Computed values

r2SCAN predicts that Ce4Si3S12 (R3c) has a hole effective density of states (Nv) at 300 K of 8.7e+20 per cm³, a valence-band separation Ev1 − Ev2 within the VBM spin channel of 0.00 eV and a ΔE to VB top of opposite spin of 1.08 eV.